DFT results

- Pd3Sn2Sb [Pnma, #62]: RPBE (remark: on (031)) potential of zero charge in RPBE -0.43 V, double layer's capacitance in RPBE 17.2 μF/cm²
- Pd6S [P-31c], face: (0 0 1): RPBE (remark: on (0001)) potential of zero charge in RPBE 0.42 V, double layer's capacitance in RPBE 14.0 μF/cm²
- BiIn2Te3 [Immm, #71]: RPBE (remark: on (001)) potential of zero charge in RPBE -0.52 V, double layer's capacitance in RPBE 16.1 μF/cm²
- Pd5Ag2Sn [I4/mmm]: RPBE (remark: on (114)) potential of zero charge in RPBE -0.09 V, double layer's capacitance in RPBE 15.8 μF/cm²